Calculated properties

compound & symmetry & system & theory & nearest-neighbour F–Al distance, charge state +2 [angstrom] & F off-site displacement, q = +2 [angstrom] & nearest-neighbour F–Al distance, charge state 0 [angstrom] & F off-site displacement, q = 0 [angstrom] \\
\hline
In3AlAs4 & P-43m & F on As's site, an ordered alloy & DD-RSH-CAM & 1.70 & 0.73 & 1.71 & 1.15 \\